DFT results

C14H15IO4S in P-1, #2 / r2SCAN+rVV10 shifted to the HSE06 gap / index of refraction at 51° to the b-axis for a wavelength of 589 nm 1.64 / refractive index at 589 nm at 27° to the c axis 1.82 / principal refractive index at 589 nm (24° from a) 1.97